Simulation summary

| Compound | Symmetry | System | Method | Remark | m_h* (harmonic average over directions) [m_0] |
|---|---|---|---|---|---|
| SnZn2GeN4 | Pc, monoclinic | ε_biax = -0.5% in the (010) plane | PBE+D3 | - | 0.315 |
| hexagonal La2O3 | P-3m1 | +3% biaxial strain in the (0001) plane, other dimensions held | r²SCAN | - | 1.808 |
| GaAuCl4 | C2/m, monoclinic | at 2 GPa | PBE+D3(BJ) | doubtful | 1.220 |
| cubic perovskite TiMgO3 | - | - | WC | doubtful | 1.405 |